Computed values

In$_{4}$P$_{3}$Te [#221] by DFT-LDA (remark: doubtful: the cell and its end members may not have kept one structure) → energy of mixing from InTe and InP in the Fm-3m structure 86.52 meV/atom